Simulation summary

VOCl3 on clean Cu(111) (coverage 1.14 × 10¹⁴ cm⁻², molecular state) was studied in vdW-DF2, where its shortest bond from adsorbate O to surface Cu equals 2.07 Å.